Crystal, Symmetry, Case, Theory, Remark, Result
bare Cu(111), -, "C atom (bonded to 2 H and 2 C; one of 2 alike) of intact adsorbed (di-sec-butylamino)silane, coverage 1.14 per nm²", RPBE ΔSCF on r2SCAN+rVV10 geometries, not checked against measurements, "core-level C 1s binding-energy shift (relative to C bonded to 2 H and 2 C in gaseous SiH3(NsBu2), after adding the adsorbate-free surface's work function) -0.97 eV"
(0001)-oriented α-Al2O3 with its surface hydroxylated to 15.3 bridging OH per nm², -, "C atom (in a molecule with no bond to the surface; bonded to 3 C and Ru; one of 2 alike) of intact adsorbed tricarbonyl(2,3-dimethylbutadiene)ruthenium, at a coverage of 0.73/nm²", HSE06 ΔSCF on r2SCAN+rVV10 geometries, not checked against measurements, core-level C 1s binding-energy shift (relative to C bonded to 3 C and Ru in gaseous Ru(dmbd)(CO)3) -1.31 eV
a-Ta2O5 (4.7 OH/nm²), -, "C atom (in CH3Al; bonded to 3 H and Al) of the adsorbed product of the step O-H* + O-AlMe2* → (O)2AlMe* + CH4 (earlier: AlMe3 monomer binds at O-H and loses Me as CH4), at a coverage of 0.79/nm²", HSE06 ΔSCF on r2SCAN+rVV10 geometries, "not checked against measurements; one small patch, and a learned potential made the glass; the surface is metastable, as it has a lower form; the product may have lower forms", C 1s XPS chemical shift vs. gas-phase Al(CH3)3 (its C bonded to 3 H and Al) -1.22 eV
clean Si(100)-p(2×2) surface with asymmetric dimers, -, "C atom (bonded to 3 F and C; one of 2 alike) of intact adsorbed hexafluoroacetylacetone (enol), at a coverage of 0.85/nm²", HSE06 ΔSCF on r2SCAN+rVV10 geometries, "not checked against measurements; less sure, as electrons probably drifted into a level that the hole pulls down", "ΔBE(C 1s) relative to the C bonded to 3 F and C in gaseous hfacH, average of 2 such atoms -1.76 eV"
β-Si3N4(0001) slab terminated by 6.0 NH2 and 6.0 NH per square nanometer of surface, -, "C atom (in C8H21N3Ta; bonded to 2 H, N and C; one of 2 alike) of the adsorbed product of the step N-Ta(NtBu)(NEt2)2* + NH3 → N-Ta(NtBu)(NH2)(NEt2)* + HNEt2 (earlier: Ta(NtBu)(NEt2)3 binds at N-H and loses NEt2 as HNEt2), at a coverage of 0.67/nm²", PBEsol ΔSCF on r2SCAN+rVV10 geometries, not checked against measurements; the product may have lower forms, "core-level C 1s binding-energy shift (relative to C bonded to 2 H, N and C in gaseous Ta(NtBu)(NEt2)3, a mean over 6 such atoms) -0.75 eV"
bare (-111) surface of monoclinic HfO2, -, "C atom (bonded to H, C and S; one of 2 alike) of intact adsorbed thiophene, at a coverage of 0.76/nm²", r2SCAN ΔSCF on r2SCAN+rVV10 geometries, not checked against measurements, "core-level C 1s binding-energy shift (relative to C bonded to H, C and S in gaseous thiophene) -0.35 eV; initial-state part of the C 1s shift (relative to C bonded to H, C and S in gaseous thiophene) 0.99 eV; final-state (screening) part of the C 1s shift (relative to C bonded to H, C and S in gaseous thiophene) -1.34 eV"
hydroxylated α-quartz SiO2(0001) (9.7 geminal OH/nm²), -, "C atom (in a molecule with no bond to the surface; bonded to 2 O and C) of intact adsorbed acetic acid, at a coverage of 0.70/nm²", HSE06 ΔSCF on r2SCAN+rVV10 geometries, "not checked against measurements; less sure, as electrons probably drifted into a level that the hole pulls down", C 1s core-level shift (CLS) from the line of C with bonds to 2 O and to C in gas-phase AcOH 0.39 eV
SiO2 on a 4H-SiC(1-100) substrate, -, C atom (bonded to 1 C at 1.33 Å and 3 Si at 1.97 to 1.99 Å; bonded to the added C; 0.2 Å into the 4H-SiC from the interface) at interstitial C (charge 0; 1.0 Å into the amorphous SiO2 from the interface) in a stack, r2SCAN ΔSCF on HSE06 geometries, atoms' shifts narrowly missed their lab check; one small model of the interface; includes a wider rearrangement of the stack; atoms move off their sites, C 1s core-level shift relative to the mean binding energy inside defect-free 4H-SiC 2.43 eV
"zinc-blende ZnS(110), with one H2S for each top Zn, a third of them split into SH and H", -, "C atom (in C6H7N; bonded to 2 C and N) of reacted aniline (bonded to the surface, from which H2S came loose), coverage 0.82 per nm²", r2SCAN ΔSCF on r2SCAN+rVV10 geometries, "not checked against measurements; the surface is metastable, as it has a lower form; other products may be lower", C 1s BE shift from C bonded to N and 2 C in aniline vapor -0.73 eV; initial-state part of the C 1s shift (relative to C bonded to N and 2 C in gaseous aniline) 0.65 eV; final-state (screening) part of the C 1s shift (relative to C bonded to N and 2 C in gaseous aniline) -1.38 eV
adsorbate-free Rh(111), -, "C atom (in C3H9Si; bonded to 3 H and Si; one of 3 alike) of the adsorbed product of the step SiMe3(NMe2) → SiMe3* + NMe2*, at a coverage of 1.01/nm²", RPBE ΔSCF on r2SCAN+rVV10 geometries, not checked against measurements; the product may have lower forms, "core-level C 1s binding-energy shift (relative to C bonded to 3 H and Si in gaseous SiMe3(NMe2), after adding the adsorbate-free surface's work function) -1.36 eV"
bare Ir(111), -, "C atom (in C4H10AlO; bonded to 3 H and Al) of the adsorbed product of the step AlMe2(OiPr) → AlMe(OiPr)* + Me*, coverage 0.98 per nm²", r2SCAN ΔSCF on r2SCAN+rVV10 geometries, not checked against measurements; the product may have lower forms, "C 1s core-level shift vs. C bonded to 3 H and Al in gaseous AlMe2(OiPr) (adsorbate-free surface work function added) -0.98 eV; initial-state part of the C 1s shift (relative to C bonded to 3 H and Al in gaseous AlMe2(OiPr), after adding the adsorbate-free surface's work function) 1.00 eV; final-state (screening) part of the C 1s shift (relative to C bonded to 3 H and Al in gaseous AlMe2(OiPr), after adding the adsorbate-free surface's work function) -1.98 eV"
clean (100) surface of TiN, -, "C atom (in C3H7O; bonded to 3 H and C; one of 2 alike) of the adsorbed product of the step Ti(OiPr)4 → Ti(OiPr)3* + OiPr*, at a coverage of 0.86/nm²", RPBE ΔSCF on r2SCAN+rVV10 geometries, "not checked against measurements; not fully relaxed in its magnetic state; the product may have lower forms; a charge-transfer final state, so the main line may lie higher", "core-level C 1s binding-energy shift (relative to C bonded to 3 H and C in gaseous Ti(OiPr)4, after adding the adsorbate-free surface's work function) -1.34 eV"
gaseous hydroxytrimethylsilane (SiMe3(OH)), -, "C atom (bonded to 3 H and Si; one of 3 alike), molecule in vacuo", all-electron r2SCAN ΔSCF on r2SCAN+rVV10 geometries, -, C 1s chemical shift referenced to the carbon atom bonded to 4 H in the free CH4 molecule -0.97 eV
adsorbate-free Pd(111), -, "C atom (bonded to 3 H and C; one of 2 alike) of intact adsorbed iPrOH, at a coverage of 0.95/nm²", PBEsol ΔSCF on r2SCAN+rVV10 geometries, not checked against measurements, "core-level C 1s binding-energy shift (relative to C bonded to 3 H and C in gaseous iPrOH, a mean over 2 such atoms, after adding the adsorbate-free surface's work function) -1.11 eV"
"Ru(0001), with a quarter layer of O in hcp hollows (2×2)", -, "C atom (bonded to 3 H and C; one of 6 alike) of intact adsorbed 2,2,6,6-tetramethyl-3,5-heptanedione (enol), coverage 0.57 per nm²", r2SCAN ΔSCF on r2SCAN+rVV10 geometries, not checked against measurements, "core-level C 1s binding-energy shift (relative to C bonded to 3 H and C in gaseous Hthd, a mean over 6 such atoms, after adding the adsorbate-free surface's work function) -0.31 eV; initial-state part of the C 1s shift (relative to C bonded to 3 H and C in gaseous Hthd, a mean over 6 such atoms, after adding the adsorbate-free surface's work function) 1.18 eV; final-state (screening) part of the C 1s shift (relative to C bonded to 3 H and C in gaseous Hthd, a mean over 6 such atoms, after adding the adsorbate-free surface's work function) -1.49 eV"
clean a-InGaZnO4 slab, -, "C atom (bonded to 3 H and N; one of 8 alike) of intact adsorbed Hf(NMe2)4, at a coverage of 0.86/nm²", HSE06 ΔSCF on r2SCAN+rVV10 geometries, "not checked against measurements; one small patch, and a learned potential made the glass; partly dissociated, with a bond stretched by over 18%", "carbon 1s core-electron binding-energy shift relative to C bonded to 3 H and N in gaseous Hf(NMe2)4, averaged over 8 such atoms 0.62 eV"
C, Fd-3m, "B on C's site next to Mg on C's site, charge -1, atom: C with 1 B at 1.52 Å, 3 C at 1.54 to 1.57 Å and 1 Mg at 2.40 Å, 1.5 Å from the defect", r2SCAN ΔSCF, such values missed their lab check; one k-point can split like atoms by about 0.3 eV, C 1s core-level shift relative to the perfect crystal -0.96 eV; initial-state contribution to the C 1s core-level shift relative to the perfect crystal -0.95 eV; final-state contribution to the C 1s core-level shift relative to the perfect crystal -0.01 eV
bare NiAl(110), -, "C atom (in a molecule with no bond to the surface; bonded to 3 H and N; C-N 1.45 Å; one of 2 alike) of intact adsorbed Ta(NMe2)5, coverage 1.08 per nm²", PBEsol ΔSCF on r2SCAN+rVV10 geometries, "not checked against measurements; the hole is probably overscreened in this small cell; a charge-transfer final state, so the main line may lie higher", "C 1s BE shift (adsorbate-free surface WF added, ref. C bonded to 3 H and N in PDMAT gas) 0.60 eV"
"hydroxylated wurtzite ZnO(0001), with 5.6 bridging OH per nm²", -, "C atom (in C2H5; bonded to 3 H and C) of reacted ZnEt2 (split into C2H5Zn (on O) and C2H5 (on Zn)), coverage 0.92 per nm²", PBEsol ΔSCF on r2SCAN+rVV10 geometries, not checked against measurements; the slab has an unscreened polarization field; other products may be lower, C 1s XPS binding-energy shift relative to C bonded to 3 H and C in gaseous diethylzinc (DEZ) -2.68 eV
hydroxylated bixbyite Y2O3(111) substrate with 3.1 × 10¹⁴ bridging OH groups/cm², -, "C atom (in C2F3O2; bonded to 3 F and C) of the adsorbed product of the step OH* + CF3COOH → O2CCF3* + H2O, at a coverage of 0.52/nm²", HSE06 ΔSCF on r2SCAN+rVV10 geometries, "not checked against measurements; the product may have lower forms; less sure, as electrons probably drifted into a level that the hole pulls down", C 1s core-level shift (CLS) from the line of C with bonds to 3 F and to C in gas-phase CF3COOH -1.92 eV
"TiSi2(001) (Strukturbericht C54, clean surface)", -, "C atom (bonded to 3 H and N; C-N 1.43 Å) of intact adsorbed W(NtBu)2(NMe2)2, at a coverage of 0.64/nm²", RPBE ΔSCF on r2SCAN+rVV10 geometries, "not checked against measurements; the thin slab distorts; the surface is metastable, as it has a lower form; partly dissociated, with a bond stretched by over 18%; a bond of the surface opens", "core-level C 1s binding-energy shift (relative to C bonded to 3 H and N in gaseous W(NtBu)2(NMe2)2, after adding the adsorbate-free surface's work function) -1.59 eV"
gaseous trichloro(methyl)silane (SiMeCl3), -, "C atom (bonded to 3 H and Si), molecule in vacuo", all-electron r2SCAN ΔSCF on r2SCAN+rVV10 geometries, -, C 1s chemical shift referenced to the carbon atom bonded to 4 H in the free CH4 molecule 0.06 eV
hydroxyl-covered hexagonal La2O3(0001) bearing 10.0 OH groups per square nanometer, -, "C atom (in C7H11HfN; bonded to 3 H and N; one of 2 alike) of the adsorbed product of the step O-H* + O-Hf(C5H5)(NMe2)2* → (O)2Hf(C5H5)(NMe2)* + HNMe2 (earlier: HfCp(NMe2)3 binds at O-H and loses NMe2 as HNMe2), at a coverage of 0.83/nm²", HSE06 ΔSCF on r2SCAN+rVV10 geometries, "not checked against measurements; one of several forms of this termination; the surface is metastable, as it has a lower form; the product may have lower forms; a little less sure, as it converged slowly", C 1s core-level shift (CLS) from the C site with 3 H and one N as bonded neighbors in gas-phase Hf(C5H5)(NMe2)3 -0.89 eV
hydroxylated anatase TiO2(001) surface (4.7 terminal OH/nm²), -, "C atom (in C7H18NSi, which has no bond to the surface; bonded to 3 H and Si; C-Si 1.85 Å; one of 2 alike) of reacted trimethyl(pyrrolidino)silane (turned into C7H18NSi (with H from the slab, with no bond to the surface)), at a coverage of 0.78/nm²", HSE06 ΔSCF on r2SCAN+rVV10 geometries, not checked against measurements; the real surface's full reconstruction is left out; other products may be lower, core-level C 1s binding-energy shift (relative to C bonded to 3 H and Si in gaseous SiMe3(NC4H8)) 0.82 eV
adsorbate-free Mo(110), -, "C atom (in C10H9Ni; bonded to 2 C, and to 3 Mo of the surface) of reacted NiCp2 (split into C10H9Ni (on Mo) and H (on Mo)), at a coverage of 0.89/nm²", r2SCAN ΔSCF on r2SCAN+rVV10 geometries, not checked against measurements; other products may be lower, "C 1s BE shift from C with 4 bonded H neighbors in CH4 vapor (WF of the adsorbate-free surface added) -2.60 eV; initial-state C 1s binding energy shift (vs. C bound to 4 H in gaseous CH4, work function of the adsorbate-free surface added) 2.09 eV; final-state (FS) term of the C 1s CLS (ref. C bound to 4 H in CH4 gas, adsorbate-free surface WF added) -4.69 eV"
adsorbate-free W(110), -, "C atom (in C8H10O2Ru; bonded to O and Ru, and to 3 W of the surface; one of 2 alike) of the adsorbed product of the step Ru(dmbd)(CO)3 → Ru(dmbd)(CO)2* + CO* (dmbd = 2,3-dimethylbutadiene), at a coverage of 0.88/nm²", PBEsol ΔSCF on r2SCAN+rVV10 geometries, not checked against measurements; the product may have lower forms, C 1s core-level shift (work function of the adsorbate-free surface added) with respect to C bound to O and Ru in gaseous Ru(dmbd)(CO)3 -3.43 eV
clean (10-10) surface of AlN, -, "C atom (in C2H6N; bonded to 3 H and N; C-N 1.45 Å; one of 2 alike) of reacted Sn(NMe2)4 (split into C4H12N2Sn (on Al and N), C2H6N (on Al and N) and C2H6N (on Al)), at a coverage of 0.59/nm²", r2SCAN ΔSCF on r2SCAN+rVV10 geometries, not checked against measurements; other products may be lower, C 1s core-level shift relative to C bonded to 3 H and N in gas-phase Sn(NMe2)4 -0.39 eV; initial-state C 1s binding-energy shift vs. C bound to 3 H and N in gas-phase TDMASn 1.02 eV; final-state (screening) part of the C 1s shift relative to C bonded to 3 H and N in gaseous Sn(NMe2)4 -1.41 eV
bare (-111) surface of monoclinic ZrO2, -, "C atom (bonded to 2 H and 2 C; one of 2 alike) of intact adsorbed BuSH, at a coverage of 0.75/nm²", r2SCAN ΔSCF on r2SCAN+rVV10 geometries, "not checked against measurements; at best metastable, as a reacted form is lower", "core-level C 1s binding-energy shift (relative to C bonded to 2 H and 2 C in gaseous BuSH, the lower in binding energy of 2 such) -0.80 eV; initial-state part of the C 1s shift (relative to C bonded to 2 H and 2 C in gaseous BuSH, the lower in binding energy of 2 such) 0.22 eV; final-state (screening) part of the C 1s shift (relative to C bonded to 2 H and 2 C in gaseous BuSH, the lower in binding energy of 2 such) -1.02 eV"
bare Al(111), -, "C atom (bonded to 3 H and N; C-N 1.47 Å; one of 4 alike) of intact adsorbed Sn(NMe2)4, coverage 0.91 per nm²", RPBE ΔSCF on r2SCAN+rVV10 geometries, "not checked against measurements; partly dissociated, with a bond stretched by over 18%; at best metastable, as a reacted form is lower", work-function-corrected C 1s binding energy shift (adsorbate-free surface Φ added) from C bonded to 3 H and N in tetrakis(dimethylamido)tin(IV) vapour -1.56 eV
gaseous ethanol (EtOH), -, "C atom (bonded to 2 H, O and C), molecule in vacuo", all-electron r2SCAN ΔSCF on r2SCAN+rVV10 geometries, -, C 1s chemical shift referenced to the carbon atom bonded to 4 H in the free CH4 molecule 1.47 eV
"Si0.5Ge0.5(100)-(2×1), with one Cl on each dimer atom", -, "C atom (in C2H4; bonded to 2 H and C, and to Ge of the surface) of reacted C2H4 (inserted into a surface Ge-Si bond), coverage 0.82 per nm²", r2SCAN ΔSCF on r2SCAN+rVV10 geometries, not checked against measurements; one random arrangement of the alloy; other products may be lower, C 1s core-level shift (CLS) from the line of C with bonds to 2 H and to C in gas-phase C2H4 -1.12 eV; C 1s BE shift due to initial-state effects (ref. C bound to 2 H and C in C2H4 vapour) 1.60 eV; final-state contribution to the C 1s core-level shift relative to C bonded to 2 H and C in gas-phase C2H4 -2.72 eV
clean (010) surface of β-Ga2O3, -, "C atom (bonded to 3 H and N; one of 4 alike) of intact adsorbed SiMe2(NMe2)2, at a coverage of 0.73/nm²", r2SCAN ΔSCF on r2SCAN+rVV10 geometries, "not checked against measurements; the surface is metastable, as it has a lower form; at best metastable, as a reacted form is lower", C 1s binding energy shift relative to C bonded to 3 H and one N in gas-phase SiMe2(NMe2)2 1.01 eV; initial-state contribution to the C 1s core-level shift relative to C bonded to 3 H and N in gas-phase SiMe2(NMe2)2 2.19 eV; final-state contribution to the C 1s binding-energy shift relative to C bonded to 3 H and N in gas-phase SiMe2(NMe2)2 -1.18 eV